Relaxed structures from a DFT study of interstitial C near the interface of amorphous HfO2 on amorphous In3GaZn2O8

They can include metastable forms and reference structures, such as a clean host or a free molecule. Learned potentials proposed many of the starting structures, and made any amorphous part.

A periodic cell (CGa10Hf40In30O160Zn20, charge +4), relaxed in r2SCAN:
261
Lattice="11 0 0 0 11 0 0 0 26.6804" pbc="T T T"
C 7.202 6.723 0.088
O 6.384 7.704 0.05
In 1.896 9.184 0.21
O 4.233 5.509 0.259
O 5.211 10.81 0.46
O 3.642 8.131 0.715
Ga 0.829 4.044 0.762
In 9.597 1.812 0.899
O 10.487 5.384 0.891
O 7.044 5.755 0.945
O 0.6 7.663 1.09
Zn 5.234 1.761 1.183
O 7.355 9.625 1.553
O 8.98 7.416 1.769
In 9.813 9.444 1.8
O 0.621 2.533 1.883
O 0.852 10.098 1.857
In 1.925 0.898 2.006
In 4.863 9.444 2.014
O 1.906 4.935 2.072
In 3.753 6.32 2.083
In 8.855 5.292 2.296
O 3.656 2.062 2.433
O 9.325 0.375 2.51
O 9.184 3.23 2.528
Ga 0.789 6.4 2.471
Zn 7.316 0.313 2.594
O 6.537 2.15 2.612
Zn 7.298 7.969 2.623
O 5.363 7.56 2.893
O 3.2 10.363 2.949
Zn 3.01 3.656 3.34
O 2.225 7.242 3.293
Zn 6.019 3.71 3.571
O 4.535 4.907 3.599
O 10.48 5.868 3.697
In 1.673 9.166 3.746
O 5.83 10.522 3.671
Zn 4.329 0.767 3.876
In 0.036 3.293 3.872
O 7.449 5.234 3.881
O 10.449 9.043 3.908
Zn 8.187 2.377 4.021
O 0.791 1.21 4.202
In 10.085 0.034 4.611
O 7.531 7.988 4.619
In 5.642 6.506 4.722
O 8.107 0.603 4.936
O 1.831 3.766 4.886
In 9.599 7.336 4.934
O 9.536 3.422 5.32
In 6.742 9.774 5.422
O 3.619 1.363 5.492
O 6.865 3.085 5.501
Ga 7.993 4.645 5.663
O 3.847 6.868 5.793
O 1.926 9.194 5.789
In 1.643 1.409 6.202
In 2.605 5.209 6.236
O 6.426 5.56 6.363
O 4.817 9.652 6.399
O 10.825 0.182 6.555
Ga 3.405 8.439 6.636
O 9.165 5.709 6.7
O 9.883 8.358 6.668
Ga 4.302 0.381 6.928
In 7.628 1.431 6.914
Zn 5.485 3.526 6.952
Zn 0.506 9.331 7.09
O 7.519 10.349 7.222
O 5.609 1.554 7.439
O 0.979 5.618 7.387
O 3.843 4.252 7.527
In 10.547 4.079 7.62
O 2.735 0.367 7.854
O 0.882 2.429 7.892
Ga 9.16 7.208 7.887
O 9.059 2.454 7.958
Zn 6.309 6.115 8.188
O 2.851 8.144 8.365
In 10.332 0.671 8.554
O 6.365 4.144 8.749
O 7.535 7.562 8.675
Zn 1.432 6.766 8.97
O 0.548 9.874 8.952
In 7.048 9.691 9.123
O 10.403 7.071 9.228
Zn 2.112 2.073 9.376
Zn 5.448 1.35 9.474
In 2.677 9.931 9.531
In 4.318 4.506 9.607
O 4.994 10.427 9.567
O 7.337 1.261 9.668
O 9.942 4.363 9.669
O 9.071 10.092 9.711
In 7.994 3.38 9.766
O 5.261 6.473 9.819
O 4.01 2.488 9.881
O 2.623 5.691 10.193
Ga 10.522 8.857 10.273
O 10.427 1.308 10.486
O 2.303 0.572 10.74
Ga 9.757 5.982 10.745
O 1.273 7.992 10.761
In 3.691 7.287 11.019
O 1.624 3.062 11.147
In 6.963 7.088 11.082
O 7.972 5.303 11.162
O 6.628 9.12 11.16
In 8.557 0.615 11.252
O 9.146 7.725 11.286
O 3.514 9.239 11.549
In 10.593 3.108 11.605
Ga 5.143 10.173 11.569
Zn 0.757 0.447 11.846
O 8.496 2.749 11.765
In 3.554 1.986 11.941
O 4.024 4.144 12.05
In 1.996 4.878 12.089
O 10.81 5.276 12.137
O 10.778 9.763 12.082
O 5.434 0.943 12.195
O 5.292 6.837 12.514
In 1.286 8.391 12.817
Zn 8.033 4.27 12.9
O 8.035 10.737 13.017
O 10.794 1.565 13.141
In 9.085 8.839 13.08
Ga 4.947 5.165 13.235
O 2.529 6.644 13.22
O 2.587 1.067 13.573
O 6.357 4.137 13.745
O 5.175 9.911 13.662
O 1.184 3.987 13.921
O 10.642 7.54 13.881
O 7.659 7.661 13.943
Zn 5.821 8.096 13.977
Hf 6.346 0.468 14.197
Zn 3.35 10.43 14.338
O 9.137 4.676 14.431
Hf 10.925 5.623 14.373
Zn 9.742 0.814 14.666
Hf 1.155 2.1 14.692
O 2.192 8.832 14.699
O 4.299 5.335 14.986
O 5.168 1.969 15.054
Hf 3.108 7.007 15.313
O 0.461 0.055 15.388
O 8.058 0.456 15.383
Zn 8.245 6.731 15.483
O 10.384 2.532 15.649
Hf 5.797 3.911 15.714
O 4.847 8.034 15.655
O 1.448 5.95 15.825
O 2.419 2.448 16.25
O 5.834 10.828 16.188
O 6.97 5.444 16.349
O 9.954 5.984 16.295
O 3.104 10.772 16.306
O 7.456 2.822 16.371
Hf 9.196 3.926 16.474
Hf 1.329 9.798 16.615
Hf 4.333 1.269 16.837
O 7.593 8.009 16.945
Hf 5.778 8.996 17.178
Hf 7.765 0.951 17.309
O 4.689 3.415 17.322
O 2.495 7.853 17.298
O 10.793 8.339 17.291
Hf 0.607 6.465 17.618
O 9.483 10.726 17.637
O 0.062 4.113 17.666
Hf 1.954 3.328 17.949
Hf 9.022 8.854 18.223
O 5.95 1.301 18.341
O 9.205 2.092 18.286
O 8.52 4.651 18.334
Hf 6.956 6.06 18.283
O 5.245 7.421 18.376
O 7.214 10.047 18.504
O 1.299 10.635 18.487
O 4.465 9.908 18.607
O 3.363 1.915 18.688
O 2.144 5.229 18.69
O 0.879 2.079 19.124
Hf 10.467 0.567 19.234
Hf 3.472 8.143 19.211
O 5.855 4.902 19.322
Hf 5.251 3.029 19.402
O 8.225 7.272 19.385
Hf 9.961 3.683 19.476
O 10.621 5.923 19.459
O 1.388 7.742 19.697
Hf 2.53 0.613 20.029
O 9.994 9.409 19.958
Hf 5.951 10.686 20.075
O 6.858 2.63 20.53
Hf 1.457 5.796 20.585
O 3.534 6.657 20.617
O 4.57 1.035 20.745
O 9.822 1.946 20.738
O 2.754 9.644 20.738
Hf 9.255 6.526 20.92
O 0.642 0.157 20.992
O 0.54 3.966 20.962
O 8.862 4.622 21.006
O 4.193 3.66 21.068
O 5.243 9.108 21.107
Hf 0.681 9.082 21.166
O 7.446 10.754 21.386
O 2.322 1.857 21.688
O 0.021 6.99 21.865
Hf 0.366 2.138 22.029
Hf 7.458 3.582 22.084
Hf 4.285 5.445 22.051
O 8.025 7.618 22.119
O 6.296 5.299 22.183
O 2.186 5.644 22.497
Hf 4.142 2.125 22.589
Hf 3.909 9.099 22.579
Hf 8.148 9.553 22.707
O 1.925 8.541 22.839
O 10.17 9.396 22.814
O 4.105 0.006 23.147
O 6.175 2.427 23.31
O 8.867 2.581 23.346
O 4.793 7.261 23.309
O 3.977 4.051 23.535
O 8.398 5.224 23.578
Hf 6.967 6.63 23.629
O 0.63 0.638 23.73
Hf 1.226 6.862 23.733
O 0.455 3.22 23.79
O 7.141 8.668 24.32
O 8.609 10.881 24.325
O 3.269 1.897 24.596
Hf 9.736 4.071 24.565
Hf 7.51 1.688 24.688
Hf 10.526 10.236 24.683
O 10.697 5.976 24.849
O 6.151 0.166 24.873
O 3.841 9.125 24.928
O 5.751 5.637 25.014
O 2.683 6.32 25.023
Hf 4.165 0.098 25.24
Hf 1.191 1.854 25.269
O 0.593 8.483 25.28
Hf 3.858 4.039 25.507
Hf 4.352 7.171 25.547
O 8.141 3.376 25.722
O 8.153 6.618 25.901
Hf 7.297 9.956 26.133
O 10.867 0.547 26.217
O 10.647 3.091 26.192
O 5.311 2.854 26.269
O 2.145 3.474 26.291
Zn 6.594 4.321 26.256
O 9.318 9.158 26.313
Hf 10.184 7.177 26.42
O 2.457 0.267 26.504
O 7.933 0.85 26.646

A periodic cell (CGa10Hf40In30O160Zn20, charge +4), relaxed in r2SCAN:
261
Lattice="11 0 0 0 11 0 0 0 26.6804" pbc="T T T"
O 6.429 7.834 0.058
Zn 6.966 3.813 0.29
O 4.23 5.618 0.255
In 1.685 9.371 0.25
O 5.125 10.843 0.511
O 3.447 8.255 0.647
In 9.542 1.863 0.724
Ga 0.725 4.138 0.742
O 7.043 5.755 0.782
O 10.468 5.576 0.902
O 0.326 7.916 1.138
Zn 5.028 1.729 1.282
O 7.483 9.788 1.528
O 8.384 3.415 1.658
In 9.648 9.593 1.785
O 0.636 10.358 1.833
O 0.285 2.794 2.025
O 1.852 5.054 2.01
In 4.538 9.53 2.046
In 3.62 6.397 2.059
In 8.718 5.394 2.212
Zn 6.975 7.974 2.2
In 1.625 1.115 2.298
O 8.848 7.529 2.256
Ga 0.634 6.479 2.379
O 9.178 0.724 2.531
O 3.447 2.129 2.485
Zn 7.13 0.25 2.774
O 6.236 2.077 2.813
O 5.161 7.64 2.813
O 2.946 10.491 3.011
O 2.042 7.374 3.199
Zn 2.99 3.812 3.312
Zn 8.152 2.458 3.394
O 4.521 4.992 3.561
O 10.415 5.789 3.665
O 5.574 10.459 3.676
Zn 5.915 3.699 3.811
In 1.464 9.245 3.778
Zn 4.206 0.837 3.949
O 7.411 5.214 3.896
O 10.302 9.306 3.903
In 0.078 3.598 4.066
O 0.721 1.363 4.309
In 9.289 7.52 4.503
O 7.252 8.044 4.544
In 9.897 0.312 4.589
In 5.605 6.587 4.678
O 7.848 0.509 4.842
O 9.227 3.207 4.807
O 1.892 3.999 4.872
In 6.607 9.768 5.45
O 3.522 1.31 5.618
O 6.692 3.126 5.635
Ga 7.899 4.588 5.675
O 3.747 6.948 5.693
O 1.81 9.339 5.821
In 1.557 1.047 6.308
In 2.621 5.293 6.33
O 6.468 5.73 6.332
O 9.829 7.927 6.449
O 10.626 0.059 6.526
O 4.745 9.633 6.468
Ga 3.29 8.476 6.61
In 7.562 1.429 6.792
Ga 4.269 0.339 7.049
O 9.097 5.189 6.966
Zn 0.221 9.154 6.989
Zn 5.401 3.442 7.076
O 7.505 10.335 7.227
O 5.587 1.491 7.514
O 0.99 5.491 7.519
O 3.879 4.368 7.615
In 10.628 3.933 7.845
Ga 9.138 6.891 7.793
O 0.861 2.236 7.928
O 9.048 2.339 7.892
O 2.703 0.23 7.97
Zn 6.236 6.06 8.18
O 2.783 8.049 8.314
In 10.175 0.547 8.566
O 7.573 7.442 8.66
O 6.346 4.101 8.805
O 0.408 9.74 8.842
Zn 1.424 6.702 9.038
In 7.019 9.561 9.087
O 10.342 6.934 9.213
Zn 2.11 1.9 9.401
Zn 5.469 1.255 9.548
In 2.535 9.736 9.581
O 5.008 10.337 9.583
O 7.349 1.26 9.728
In 4.322 4.435 9.702
In 7.978 3.315 9.803
O 9.97 4.2 9.81
O 8.997 10.013 9.754
O 3.996 2.395 9.887
O 5.266 6.415 9.861
Ga 10.438 8.758 10.242
O 2.633 5.653 10.274
O 10.401 1.212 10.497
O 1.24 8.013 10.701
O 2.285 0.425 10.773
Ga 9.774 5.891 10.784
In 6.999 7.005 11.046
O 1.647 2.952 11.186
O 7.995 5.216 11.191
In 3.767 7.174 11.162
O 6.627 9.02 11.157
In 8.519 0.545 11.292
O 9.159 7.636 11.317
In 10.603 3.01 11.645
O 3.505 9.138 11.584
Ga 5.145 10.075 11.567
Zn 0.717 0.356 11.835
O 8.509 2.665 11.833
In 3.558 1.879 11.945
O 4.077 4.064 12.064
In 2.026 4.777 12.125
O 10.763 9.682 12.091
O 5.442 0.851 12.201
O 10.855 5.211 12.169
O 5.391 6.748 12.575
In 1.326 8.351 12.796
Zn 8.077 4.197 12.941
O 8.022 10.634 13.039
In 9.117 8.761 13.112
O 10.854 1.483 13.176
O 2.594 6.601 13.188
Ga 4.996 5.077 13.268
O 2.672 0.994 13.625
O 5.207 9.818 13.661
O 6.415 4.091 13.81
O 10.709 7.485 13.878
O 1.247 3.928 13.959
Zn 5.884 8.025 14.04
O 7.726 7.63 14.059
Hf 6.382 0.376 14.212
O 9.213 4.595 14.445
Hf 10.986 5.58 14.388
Zn 3.407 10.338 14.371
Zn 9.827 0.733 14.713
Hf 1.231 2.029 14.704
O 2.237 8.766 14.704
O 4.336 5.277 15.004
O 5.247 1.924 15.097
Hf 3.179 6.975 15.331
O 8.123 0.408 15.387
O 0.554 10.99 15.413
Zn 8.301 6.69 15.58
O 10.476 2.443 15.685
O 4.915 7.977 15.728
Hf 5.86 3.89 15.771
O 1.518 5.918 15.833
O 2.526 2.375 16.242
O 5.877 10.718 16.172
O 10.024 5.939 16.288
O 7.526 2.79 16.378
O 6.998 5.417 16.431
O 3.191 10.663 16.361
Hf 9.281 3.856 16.456
Hf 1.383 9.732 16.663
Hf 4.377 1.2 16.809
O 7.681 7.93 17.062
Hf 7.872 0.91 17.299
O 2.559 7.8 17.312
O 10.862 8.269 17.331
Hf 5.886 8.936 17.266
O 4.713 3.465 17.397
O 0.192 4.123 17.624
Hf 0.656 6.388 17.636
O 9.599 10.672 17.645
Hf 2.063 3.299 17.927
O 5.979 1.278 18.259
O 9.292 2.058 18.266
O 8.671 4.617 18.279
Hf 9.117 8.805 18.307
Hf 7.097 5.978 18.394
O 5.338 7.286 18.419
O 7.319 10.062 18.485
O 1.426 10.595 18.518
O 3.422 1.858 18.68
O 2.257 5.19 18.734
O 4.671 9.786 18.776
O 0.935 2.089 19.083
Hf 3.553 8.064 19.186
Hf 10.556 0.522 19.254
Hf 5.241 2.957 19.398
Hf 10.112 3.66 19.441
O 10.72 5.879 19.531
O 8.38 7.173 19.47
O 6.193 4.702 19.565
O 1.517 7.714 19.758
O 10.184 9.38 19.937
Hf 2.657 0.556 20.07
Hf 6.249 10.973 20.108
O 6.856 2.204 20.413
Hf 1.571 5.766 20.615
O 9.939 1.932 20.703
O 3.731 6.684 20.673
O 4.605 1.067 20.764
O 3.009 9.594 20.785
O 8.849 4.511 20.867
O 0.789 0.124 21.005
O 0.6 3.977 21
O 8.015 10.881 20.992
Hf 9.347 6.411 21.122
O 4.375 3.7 21.168
Hf 0.792 9.049 21.203
O 2.388 1.934 21.629
O 5.861 9.618 21.681
Hf 7.392 3.483 21.798
O 0.162 6.983 21.896
Hf 0.438 2.123 22.008
O 8.009 7.712 21.992
Hf 4.425 5.511 22.179
O 6.45 5.229 22.414
O 2.318 5.616 22.521
Hf 8.029 9.662 22.496
Hf 4.141 2.197 22.647
Hf 4.101 9.199 22.639
O 10.145 9.38 22.741
O 2.064 8.562 22.871
O 6.181 2.321 23.117
O 8.815 2.751 23.132
O 3.97 0.115 23.18
O 8.904 5.638 23.224
O 4.956 7.263 23.346
Hf 7.23 6.754 23.62
O 0.657 0.667 23.684
O 4.202 4.163 23.727
Hf 1.353 6.888 23.738
O 0.449 3.232 23.753
O 8.602 0.009 24.081
O 7.223 8.755 24.284
Hf 9.737 4.174 24.399
Hf 7.522 1.737 24.526
Hf 10.466 10.28 24.533
O 3.283 2.021 24.641
O 4.01 9.2 24.847
O 6.116 0.242 24.861
O 10.875 5.975 24.893
O 2.803 6.382 25.005
O 0.57 8.547 25.218
Hf 4.131 0.18 25.253
Hf 1.173 1.902 25.258
O 8.062 3.526 25.396
O 6.152 6.076 25.356
Hf 4.406 7.33 25.592
Hf 3.859 4.068 25.674
O 8.236 6.678 25.749
O 10.792 0.634 26.114
O 10.622 3.227 26.125
Hf 7.264 9.988 26.07
O 9.279 9.244 26.239
Hf 10.172 7.261 26.267
O 2.374 0.292 26.37
O 2.124 3.446 26.411
C 6.988 6.575 26.379
O 7.913 0.935 26.464
O 5.313 2.935 26.476

A periodic cell (CGa10Hf40In30O160Zn20, charge +4), relaxed in r2SCAN:
261
Lattice="11 0 0 0 11 0 0 0 26.6804" pbc="T T T"
In 1.679 9.298 0.233
O 4.292 5.616 0.26
O 4.993 10.921 0.536
O 7.114 5.176 0.634
Ga 0.768 4.093 0.735
O 3.388 8.181 0.682
Zn 6.982 3.097 0.816
In 9.663 1.769 0.887
O 10.515 5.467 0.93
O 0.332 7.835 1.14
Zn 4.735 1.717 1.241
O 7.486 9.744 1.419
O 8.781 7.355 1.568
Zn 6.91 7.686 1.559
In 9.598 9.453 1.793
O 0.634 10.232 1.88
O 0.406 2.686 1.983
O 1.864 4.984 2.049
In 4.657 9.444 1.952
O 8.655 3.239 2.076
In 3.618 6.368 2.059
In 1.676 0.977 2.25
In 8.723 5.308 2.189
Ga 0.636 6.421 2.385
Zn 7.119 0.334 2.451
O 6.261 2.193 2.539
O 9.19 0.499 2.552
O 3.401 2.092 2.579
O 5.313 7.553 2.7
O 3.02 10.368 2.973
O 2.05 7.267 3.252
Zn 2.973 3.787 3.384
O 4.502 4.983 3.573
O 10.337 5.873 3.649
O 5.691 10.527 3.567
Zn 5.93 3.728 3.707
In 1.483 9.158 3.731
Zn 8.111 2.329 3.789
O 7.411 5.261 3.875
O 10.26 9.101 3.875
Zn 4.178 0.689 3.956
In 0.07 3.472 3.997
O 0.699 1.286 4.268
In 9.94 0.117 4.591
In 5.691 6.602 4.631
O 7.355 8.006 4.698
In 9.34 7.397 4.756
O 7.942 0.631 4.902
O 1.827 3.96 4.915
O 9.326 3.322 4.996
In 6.658 9.829 5.35
O 6.749 3.089 5.495
O 3.525 1.354 5.563
Ga 7.929 4.601 5.659
O 3.825 6.969 5.668
O 1.839 9.321 5.762
In 1.564 1.154 6.277
In 2.639 5.33 6.286
O 6.394 5.599 6.324
O 4.76 9.712 6.352
O 10.681 0.074 6.538
O 9.897 8.066 6.595
Ga 3.344 8.509 6.555
In 7.581 1.438 6.89
O 9.109 5.356 6.911
Ga 4.28 0.399 6.999
Zn 5.452 3.543 6.972
Zn 0.377 9.204 7.062
O 7.477 10.345 7.189
O 5.58 1.575 7.475
O 1.01 5.561 7.485
O 3.864 4.347 7.567
In 10.627 4.014 7.792
O 2.718 0.286 7.928
O 0.86 2.295 7.923
O 9.068 2.414 7.912
Ga 9.17 6.989 7.872
Zn 6.271 6.092 8.161
O 2.792 8.118 8.26
In 10.243 0.605 8.565
O 7.568 7.48 8.676
O 6.366 4.13 8.768
O 0.477 9.813 8.903
Zn 1.461 6.745 9.024
In 7.035 9.607 9.071
O 10.391 6.984 9.255
Zn 2.123 1.955 9.396
Zn 5.464 1.304 9.511
In 4.33 4.471 9.648
In 2.613 9.796 9.569
O 5.012 10.38 9.558
O 7.354 1.278 9.666
O 9.028 10.049 9.72
In 7.995 3.361 9.784
O 9.982 4.264 9.781
O 5.274 6.447 9.844
O 4.006 2.442 9.888
O 2.648 5.675 10.254
Ga 10.486 8.811 10.264
O 10.411 1.247 10.502
O 1.295 8.037 10.714
O 2.314 0.475 10.766
Ga 9.788 5.934 10.798
In 7.003 7.048 11.045
O 6.648 9.072 11.139
O 1.647 2.986 11.18
O 8.004 5.259 11.185
In 3.768 7.199 11.16
In 8.518 0.577 11.259
O 9.167 7.682 11.319
In 10.606 3.046 11.637
O 3.545 9.174 11.569
Ga 5.168 10.119 11.563
Zn 0.744 0.398 11.835
O 8.505 2.7 11.797
In 3.577 1.919 11.95
O 4.078 4.097 12.068
In 2.036 4.805 12.119
O 10.789 9.716 12.085
O 5.463 0.888 12.191
O 10.865 5.239 12.169
O 5.401 6.78 12.57
In 1.341 8.378 12.805
Zn 8.073 4.225 12.926
O 8.041 10.686 13.023
In 9.129 8.806 13.111
O 10.852 1.516 13.171
O 2.607 6.624 13.187
Ga 5.002 5.107 13.268
O 2.668 1.026 13.622
O 5.218 9.86 13.671
O 6.412 4.098 13.796
O 10.715 7.516 13.874
O 1.247 3.953 13.96
Zn 5.885 8.059 14.041
O 7.731 7.675 14.051
Hf 6.394 0.407 14.222
O 9.218 4.618 14.426
Hf 10.992 5.609 14.386
Zn 3.409 10.377 14.387
Zn 9.823 0.751 14.705
Hf 1.223 2.056 14.708
O 2.25 8.791 14.707
O 4.349 5.306 15.009
O 5.235 1.937 15.087
Hf 3.184 7 15.342
O 0.553 0.008 15.412
O 8.132 0.386 15.395
Zn 8.305 6.725 15.566
O 10.456 2.456 15.689
O 4.917 8.011 15.726
Hf 5.861 3.897 15.762
O 1.517 5.942 15.834
O 5.884 10.76 16.198
O 2.499 2.391 16.262
O 10.023 5.961 16.279
O 7.526 2.784 16.365
Hf 9.264 3.885 16.436
O 7.021 5.42 16.398
O 3.187 10.689 16.379
Hf 1.376 9.758 16.677
Hf 4.38 1.232 16.826
O 7.671 7.948 17.055
Hf 7.861 0.905 17.309
O 2.558 7.816 17.319
O 10.861 8.28 17.339
Hf 5.879 8.961 17.276
O 4.717 3.432 17.375
O 0.171 4.128 17.623
Hf 0.657 6.401 17.642
O 9.596 10.68 17.665
Hf 2.028 3.296 17.954
O 5.983 1.29 18.297
O 9.248 2.042 18.331
O 8.657 4.622 18.26
Hf 9.111 8.807 18.312
Hf 7.092 5.997 18.364
O 5.327 7.309 18.404
O 7.312 10.066 18.504
O 1.4 10.61 18.534
O 3.401 1.868 18.7
O 2.246 5.192 18.749
O 4.666 9.801 18.8
O 0.883 2.096 19.116
Hf 3.555 8.075 19.202
Hf 10.512 0.52 19.306
Hf 5.234 2.981 19.412
Hf 10.084 3.659 19.444
O 6.111 4.744 19.471
O 10.707 5.88 19.528
O 8.37 7.177 19.459
O 1.513 7.713 19.76
O 10.164 9.378 19.953
Hf 2.634 0.55 20.078
Hf 6.23 10.975 20.132
O 6.823 2.24 20.485
Hf 1.549 5.772 20.633
O 3.76 6.738 20.717
O 4.584 1.052 20.782
O 9.891 1.956 20.785
O 8.797 4.494 20.826
O 2.988 9.595 20.796
O 0.763 0.121 21.028
O 0.572 3.993 21.012
O 7.998 10.884 21.022
O 4.303 3.702 21.143
Hf 9.337 6.397 21.11
Hf 0.78 9.037 21.215
O 2.362 1.923 21.633
O 5.853 9.601 21.713
Hf 7.464 3.434 21.895
O 0.143 7.001 21.901
Hf 0.43 2.142 22.035
O 7.994 7.686 21.99
Hf 4.421 5.477 22.168
O 6.45 5.165 22.36
O 2.315 5.636 22.519
Hf 8.002 9.638 22.51
Hf 4.112 2.175 22.646
Hf 4.074 9.177 22.66
O 10.084 9.417 22.766
O 2.041 8.569 22.878
O 8.929 5.57 23.122
O 3.975 0.085 23.182
O 6.139 2.311 23.175
O 8.732 2.755 23.406
O 5.023 7.207 23.422
Hf 7.228 6.671 23.613
O 0.573 0.689 23.712
O 4.148 4.11 23.688
O 0.405 3.276 23.767
Hf 1.381 6.892 23.794
O 8.48 0 24.231
O 7.288 8.631 24.287
Hf 9.765 4.284 24.481
O 3.197 1.96 24.606
Hf 10.401 10.257 24.577
Hf 7.381 1.767 24.671
O 3.905 9.164 24.846
O 6.073 0.205 24.92
O 10.906 5.983 24.928
O 2.823 6.35 25.014
O 6.198 5.632 25.236
O 0.53 8.546 25.24
Hf 4.055 0.148 25.274
Hf 1.121 1.896 25.262
O 7.812 3.975 25.499
Hf 3.905 4.082 25.65
O 8.328 6.177 25.601
Hf 4.504 7.296 25.611
C 7.316 5.244 25.978
Hf 7.198 9.846 25.996
O 10.539 3.185 26.144
O 10.757 0.585 26.163
O 9.231 9.169 26.18
O 2.124 3.472 26.345
O 2.318 0.304 26.44
O 5.267 2.813 26.394
Hf 10.068 7.209 26.352
O 7.803 1.328 26.641
O 6.025 8.282 26.589
